Compound  Symmetry  Case  measured  Functional  Remark  Result
tetragonal ScTiNi₂  P4/mmm, tetragonal  -  -  v2-sregTM  -  DOS within ~0.2 eV of E_F 0.933 states/eV per atom; mean Fermi speed 3.355 10⁵ m/s
tetragonal In₄RhCu  I422, tetragonal  -  -  AM05  -  DOS within ~0.2 eV of E_F 0.414 states/eV per atom
hexagonal Zr₄O₂SbS  P6̄m2, hexagonal  -  -  HSE  -  DOS within ~0.2 eV of E_F 0.386 states/eV per atom
anti-CdI2-type Ti₂O  -  +2% uniaxial strain along [1-100], other dimensions held  -  r2SCAN+D3(BJ)-ATM  -  DOS within ~0.2 eV of E_F 0.324 states/eV per atom; mean Fermi speed 4.193 10⁵ m/s; E(ε) − E(0) 5.330 meV/atom; uniaxial stress σ (positive in tension) 6.988 GPa
CdSn4SeTe4  I4mm  -  -  GGA-PBEsol  -  DOS within ~0.2 eV of E_F 0.134 states/eV per atom
tetragonal CoPdNi₂N  P4/mmm, tetragonal  -  -  WC  -  DOS within ~0.2 eV of E_F 1.183 states/eV per atom; spin polarization near E_F -65.84 %; maximum local spin moment 1.647 μ_B
hexagonal BaRh₃B₂  P6/mmm, hexagonal  +1% biaxial strain in the (0001) plane  -  HSE  -  DOS within ~0.2 eV of E_F 0.230 states/eV per atom; E(ε) − E(0) 3.622 meV/atom; mean biaxial stress (tension positive) 4.159 GPa
NbO  Pm-3m  at 5 GPa  -  HSE03  -  DOS within ~0.2 eV of E_F 0.278 states/eV per atom
trigonal In₄PSb₃  P3m1, trigonal  -  -  GGA-PBEsol  -  DOS within ~0.2 eV of E_F 0.056 states/eV per atom; VRH shear modulus G 21.05 GPa; E_VRH 54.86 GPa; elastic stiffness c11 75.46 GPa; elastic stiffness c12 35.11 GPa; elastic stiffness c13 26.38 GPa
rhombohedral VRuCoSi₃  R3m, rhombohedral  +2% biaxial strain in the (0001) plane  -  r²SCAN  doubtful: two programs disagree under PBEsol  DOS within ~0.2 eV of E_F 0.805 states/eV per atom; E(ε) − E(0) 11.24 meV/atom; mean biaxial stress (tension positive) 5.611 GPa
Ir3Ga2Al  P4/mmm  +1.5% biaxial strain in the (001) plane  -  GGA-PBEsol  doubtful: the average over energy may be far from the value at the Fermi level itself, and can even change the other way  DOS within ~0.2 eV of E_F 0.481 states/eV per atom
Ga3AlP2Sb2  P3m1  +2% uniaxial strain along [11-20]  -  r²SCAN  -  DOS within ~0.2 eV of E_F 0.023 states/eV per atom; E(ε) − E(0) 3.025 meV/atom; uniaxial stress σ (positive in tension) 1.958 GPa
orthorhombic La₂Zn₃InAl₄  Amm2, orthorhombic  -  -  LDA  -  DOS within ~0.2 eV of E_F 0.218 states/eV per atom
tetragonal Ti₃MoNi₂  P4/mmm, tetragonal  -  -  LDA  -  DOS within ~0.2 eV of E_F 1.185 states/eV per atom
In5N2P2As  R3m  +2.4% biaxial strain in the (0001) plane  -  r2SCAN+SOC  -  DOS within ~0.2 eV of E_F 0.066 states/eV per atom
rhombohedral BaAu₃  R3̄m, rhombohedral  -  -  HSE  -  DOS within ~0.2 eV of E_F 0.243 states/eV per atom
tetragonal V₂Ru₃In  P4/mmm, tetragonal  -  -  AM05  -  DOS within ~0.2 eV of E_F 0.923 states/eV per atom
hexagonal VNb₄N₅  P6̄m2, hexagonal  -  -  HSE  -  DOS within ~0.2 eV of E_F 0.033 states/eV per atom; VRH shear modulus G 252.5 GPa; E_VRH 611.7 GPa; elastic stiffness c11 653.7 GPa; elastic stiffness c12 211.5 GPa; elastic stiffness c13 141.3 GPa
tetragonal MgScCu₂  P4/mmm, tetragonal  -  -  WC  -  DOS within ~0.2 eV of E_F 0.566 states/eV per atom; mean Fermi speed 5.582 10⁵ m/s
CoPt3Al4  R3  -  -  r2SCAN+rVV10  -  DOS within ~0.2 eV of E_F 0.581 states/eV per atom
cubic CaZnAl₄  F4̄3m, cubic  -  -  revTPSS  -  DOS within ~0.2 eV of E_F 0.463 states/eV per atom
RuO2  P42/mnm  +2.25% shear strain between [100] and [001]  unstrained RuO2 (P42/mnm): plasma energy = 5.22 eV (Drude term of Drude-Lorentz fit, bulk)  r²SCAN  -  DOS within ~0.2 eV of E_F 0.506 states/eV per atom; polarization-averaged intraband plasma energy 3.408 eV; directionally averaged resistivity–mean free path product 13.92 10⁻¹⁶ Ω m²; E(ε) − E(0) 2.009 meV/atom; σ_shear 2.755 GPa
tetragonal CuTaAl₆  P4/mmm, tetragonal  -  -  vdW-DF-C09  -  DOS within ~0.2 eV of E_F 0.516 states/eV per atom
NiAlGa  Amm2  on the lattice of NiZnGa  -  HSE  doubtful: the k-mesh, or the interpolation on it, may be too coarse  DOS within ~0.2 eV of E_F 0.303 states/eV per atom